Compound; Space group; Method; Result
Bi4Ca4Cl3IO8; #8; r²SCAN0; calculated band gap 5.38 eV
MgO8V2Zn2; #12; HSE; formation energy from the elements -2.23 eV/atom